Compound & Symmetry & Case & expt. & Theory & Remark & Result \\
\hline
CaB$_2$HfO$_6$ & #167 & - & - & WC & - & calculated E$_{gap}$ 5.09 eV \\
Au6TeSe6 & R-3m & - & - & WC & - & DOS near E$_F$ (about ±0.4 eV) 0.445 states/eV per atom \\
YInV$_2$O$_8$ & #82 & - & - & r2SCAN & without LO-TO splitting & ω$_{max}$(Γ) 837 cm⁻¹ \\
Cu$_2$TiBr$_6$ & #148 & - & - & r²SCAN+rVV10 & doubtful & hole effective mass (harmonic mean over directions) 1.100 m₀ \\
Pb$_2$HfTiO$_6$ & #44 & at 12 GPa & - & PBEsol & - & lowest optical-branch frequency at the BZ center (negative for an imaginary mode) 16.88 cm⁻¹ \\
ordered Cd$_{0.25}$Zn$_{0.75}$Se & #115 & - & - & LDA & - & cell volume per atom 23.1 Å3/atom \\
chalcopyrite ZnSnP2 & I-42d & +3% uniaxial strain along [110] & unstrained ZnSnP2 (chalcopyrite, I-42d): a = 5.652, c = 11.305 Å (298 K), density 4.53 g/cm³ (from lattice constants) & r2SCAN & - & a-axis lattice constant 5.736 angstrom; c lattice constant 11.16 angstrom; density 4.452 g/cc; avg. NN distance r$_{NN}$ 2.418 angstrom; shortest Zn–X distance (X in the first shell) 2.383 angstrom; maximum first-shell Zn–neighbour separation r$_{max}$ 2.409 angstrom \\
VCu3 & Pm-3m & - & - & WC & - & enthalpy of formation 0.25 eV atom⁻¹ \\